Calculated properties

RPBE on r²SCAN geometries predicts that one impact of a neutral 25 eV Cl atom on Si(100)-(2×1), with one F on each dimer atom (incident along the normal, aimed at a point 0.1 Å from the highest Si atom, on a line that passes 0.59 Å from F 1.5 Å above the top and 0.10 Å from Si at the top, slab at 0 K) (remark: not checked against measurements; one trajectory, not a mean) has a net reaction energy of the Cl impact, relaxed slab with Cl and all ejecta at rest, against the untouched slab and free projectile of 1.73 eV.